Computed values

## Li2Pb2S3 in C2/m
DFT (r2SCAN) results
mean electron mass: 0.29 electron masses

## Mg2GeSiAs4 in I-4
hybrid DFT (HSE06) results
remark: doubtful
mean electron mass: 0.56 electron masses

## Li2SnS2O in P1
DFT-PBEsol results
mean electron mass: 0.39 electron masses

## Ga5N3As2 in C2
hybrid DFT (HSE06) results
mean electron mass: 0.11 electron masses

## GaAl7Sb2As6 in Pmm2
DFT-PBEsol results
mean electron mass: 0.08 electron masses

## HfSn4S9Se in Cm
HSEsol results
remark: doubtful
mean electron mass: 0.77 electron masses

## RbBeCl3 in Cmc2_1
TASK results
mean electron mass: 0.50 electron masses

## Sc2C3N6 in C2/m
GLLB-SC results
mean electron mass: 1.00 electron masses

## Cs2CuAuCl6 in I4/mmm
hybrid DFT (HSE06) results
mean electron mass: 0.79 electron masses

## BeZnS2 in Pna2_1
HISS results
remark: doubtful
mean electron mass: 0.44 electron masses

## Mo2SSe2Te in Cm, sheet, 2 layers
rVV10 results
remark: doubtful
mean electron mass: 0.61 electron masses

## MgHg2Se3 in Cm
hybrid DFT (HSE06) results
mean electron mass: 0.08 electron masses

## Sr2SbBr in R-3m
HSE12 results
mean electron mass: 0.28 electron masses

## MgCd2ZnTeS3 in Cm
DFT (r2SCAN) results
mean electron mass: 0.19 electron masses

## NaCaClBr2 in Cmcm
WC results
mean electron mass: 0.35 electron masses

## FrRb4H5 in Immm
DFT-PBEsol results
mean electron mass: 0.51 electron masses